compound; space group; method; formation energy per atom [eV per atom]
orthorhombic MnFe2B4; Immm; DFT-r2SCAN; -0.27
MnFe3F12; C2/c; r2SCAN+U; -2.66